SiGe (F-43m) with Sb replacing 3.7% of the Ge atoms (8.7×10²⁰ cm⁻³), ordered alloy, periodic array of neutral dopants, at the undoped r2SCAN lattice | r2SCAN (remark: the same calculation in HSE06 missed its lab check) | change from spin-orbit coupling in the optical effective mass (undoped host with as many electrons in rigid bands) 0.0 %
2H-MoSe2 (P63/mmc) with 6.25% of the Se atoms replaced by Cl (2.0×10²¹ cm⁻³), bulk layered crystal, periodic array of neutral dopants, at the undoped r2SCAN+rVV10 lattice | r2SCAN on r2SCAN+rVV10 geometries (remark: the same calculation in HSE06 missed its lab check) | change from spin-orbit coupling in the optical effective mass (undoped host with as many electrons in rigid bands) 2 %
4H-SiC (P63mc) with Sb on 1.56% of the C sites (7.6×10²⁰ cm⁻³), periodic array of neutral dopants, site beside 4 Si (hexagonal), at the undoped r2SCAN lattice, site symmetry 3m | r2SCAN (remark: the same calculation in HSE06 missed its lab check; another form is close in energy, and other methods may prefer it) | change from spin-orbit coupling in the optical effective mass (undoped host with as many electrons in rigid bands) 0.0 %